r²SCAN ΔSCF on r²SCAN+rVV10 geometries gives a surface Hf atom (bonded to 4 O, and to 3 F of the adsorbate; 0.8 Å below the adsorbate-free surface's top heavy atom) beside reacted MoF6 (split into F4Mo (on Hf and O) and 2 × F (on Hf)) on clean (001) face of HfO2 in the monoclinic phase (at a coverage of 0.95/nm²) (remark: its lab check passed, but had no case like this; the surface is metastable, as it has a lower form; its calibration, in a metal, may not carry over; other products may be lower; less sure for a transition metal in a compound) an EB(Hf 4f7/2) (adsorbate-free surface E_vac = 0, calibrated to one experimental line) of 22.42 eV.